Simulation summary

We ran r²SCAN on a V$_{Ru}^{×}$ center (site 1 of 3) in Ti-Ta-Nb-Ru compound Ti$_3$Ta$_2$NbRu$_6$ in #107 (24 atoms per supercell) and found that its mean radial displacement of the defect's first coordination shell (positive outward) is -0.069 Å and its largest atomic shift in the host crystal is 0.084 Å.
When a Pd$_{Ag}$ center (site 2 of 4) in Ag-Ga-Sn compound Ag$_9$Ga$_2$Sn in #123 (1-in-18 replacement) is calculated with LAK (remark: doubtful), the D(E) averaged from about 0.4 eV below to about 0.4 eV above E$_F$ is 0.325 states/eV per atom.
When Ni8PdAuSn2 in P-1 is calculated with GGA-PBEsol, the formation energy per atom is -0.11 eV per atom.
When ordered Al$_{0.5}$Ga$_{0.5}$Se in #8 is calculated with PET-OMat-S+D3(BJ) (machine-learned potential), the incompressibility is 31 GPa.
We ran WC on ordered Cd$_{0.5}$Hg$_{0.5}$As$_2$ in #22 and found that its D(E) averaged from about 0.4 eV below to about 0.4 eV above E$_F$ is 0.129 states/eV per atom.
We ran MACE-MPA-0 (machine-learned potential) on the cesium tin lead bromide Cs$_4$Sn$_3$PbBr$_{12}$ in #87 and found that its aggregate shear-wave velocity V$_S$ is 1.377 km s⁻¹ and its Θ$_D$ (elastic) is 132.8 K.
When HfZn3Ga3 in R-3m is calculated with r2SCAN+SOC, the D(E) averaged from about 0.4 eV below to about 0.4 eV above E$_F$ is 0.259 states/eV per atom.
We ran HSE on Re3CdGe2 in P6/mmm and found that its D(E) averaged from about 0.4 eV below to about 0.4 eV above E$_F$ is 0.448 states/eV per atom, its G$_{VRH}$ is 92.03 GPa, its VRH-averaged elastic modulus E is 240.0 GPa, its C$_{11}$ is 388.7 GPa, its C$_{12}$ is 158.4 GPa and its C$_{13}$ is 100.5 GPa.
We ran r²SCAN on a Ru$_{Ir}$ center (site 3 of 3) in La-Sc-Ir-Ga compound La$_2$ScIr$_4$Ga$_3$ in #21 (1-in-12 replacement) and found that its D(E) averaged from about 0.4 eV below to about 0.4 eV above E$_F$ is 0.520 states/eV per atom.
We ran DFT-LDA on the (100) face of Ta-Al compound Ta$_3$Al$_2$ in #127 (slab thickness = 13.8 Å) and found that its E$_{vac}$ − E$_F$ is 4.54 eV.
When Si substituting for As in K2CaMgAs2 in P-4m2 (1 in 8) is calculated with GGA-PBEsol, the substitution energy E$_{sub}$ is 2.58 eV.
We ran HISS on the (100) face of magnesium titanium oxide MgTiO$_3$ in #2 (slab thickness = 5.0 Å) and found that its E$_{vac}$ − E$_{VBM}$ is 7.44 eV.
When CaHgAs in C2/m is calculated with HISS+SOC, the theoretical E$_{gap}$ is 0.68 eV.
We ran HSE on the uranium oxide U$_3$O$_8$ in #162 and found that its magnetization M is 0.18 μB per atom.
When the (110) surface of Mn2Fe3Co2 in C2/m (7.6 Å film) is calculated with GGA-PBEsol, the E$_{vac}$ − E$_F$ is 4.74 eV.
When the Sc-Ti-Ni-Pd compound Sc$_3$TiNi$_3$Pd in #15 is calculated with PET-OMat-S (machine-learned potential), the aggregate shear-wave velocity V$_S$ is 2.437 km s⁻¹ and the Θ$_D$ (elastic) is 324.6 K.
When KOsOCl$_4$ in #2 is calculated with GAM, the D(E) averaged from about 0.4 eV below to about 0.4 eV above E$_F$ is 0.511 states/eV per atom, the spin polarization ratio near the Fermi energy is -37.94 % and the highest spin magnetic moment among all atomic sites is 0.619 μ_B.
When SrMgZn2Si2 in P-3m1 is calculated with GGA-PBEsol, the softest optical mode frequency at q = 0 (negative if unstable) is 27.97 cm^-1.
We ran GGA-PBEsol on the (100) face of Ni-In compound NiIn$_2$ in #70 (slab thickness = 7.9 Å) and found that its E$_{vac}$ − E$_F$ is 4.11 eV.
We ran GGA-PBEsol on a Zn$_{Ag}$ center in AuAgC$_4$N$_4$ in #13 (1-in-4 replacement) and found that its theoretical max. energy gap near E$_F$ is 2.075 eV and its theoretical energy of the lowest unoccupied state relative to the highest occupied state is 0.000 eV.
When a C$_{N}$ center (site 3 of 4) in ordered In$_{0.5}$Ga$_{0.5}$N in #7 (1-in-16 replacement) is calculated with r²SCAN, the cell parameter a is 6.464 Å, the unit cell dimension b is 5.812 Å, the cell length c is 6.405 Å, the average of the 4 shortest interatomic distances from the doping site is 2.083 Å and the atomic volume change ΔΩ/Ω$_0$ is 0.629 %.
We ran GGA-PBEsol on a (100)-oriented film of barium palladium germanide BaPdGe$_3$ (approx. thickness 9 Å, Ni instead of the outermost Pd) and found that its E$_{vac}$ − E$_F$ is 3.67 eV.
When the rubidium indium sulfide Rb$_4$In$_2$S$_5$ in #2 is calculated with r2SCAN0, the theoretical max. energy gap near E$_F$ is 4.138 eV and the theoretical energy of the lowest unoccupied state relative to the highest occupied state is 4.138 eV.
We ran GGA-PBEsol on Sn$_6$S$_2$SeTe$_3$ in #12 and found that its formation energy per atom is -0.36 eV per atom.
When the (100) face of strontium indium oxide Sr$_2$In$_2$O$_5$ in #12 (slab thickness = 9.6 Å) is calculated with mBEEF, the E$_{vac}$ − E$_{VBM}$ is 4.26 eV.
We ran AM05 on a Sc$_{Nb}$ center in Nb-Au compound Nb$_3$Au in #223 (1-in-24 replacement) (remark: doubtful: it includes the strain energy of another functional's geometry) and found that its substitution energy E$_{sub}$ is -0.41 eV.
When the Ag-Au-Sn compound AgAu$_3$Sn in #8 is calculated with GGA-PBEsol, the cell volume per atom is 18.0 Å³ per atom.
When GaAl$_3$B$_4$CN$_7$ in #1 (distant pair) is calculated with HSE (remark: doubtful: it includes the strain energy of another functional's geometry), the binding energy E$_b$ of the defect pair (negative for attraction) is -1.731 eV.
When a Co$_{Ge}$ center (8-fold site) in Ca$_5$Ge$_3$O in #69 (1-in-12 replacement) is calculated with r²SCAN, the substitution energy E$_{sub}$ is 2.61 eV.
We ran WC on the Nb-Zn compound Nb$_6$Zn$_7$ in #166 and found that its D(E) averaged from about 0.4 eV below to about 0.4 eV above E$_F$ is 0.694 states/eV per atom.
We ran HSE on the (100) face of Fe-Ni-Al compound FeNi$_4$Al in #12 (slab thickness = 3.8 Å) and found that its magnetization M is 1.04 μB per atom.
We ran GGA-PBEsol on Li$_2$SrAsH in #63 and found that its theoretical E$_{gap}$ is 1.15 eV.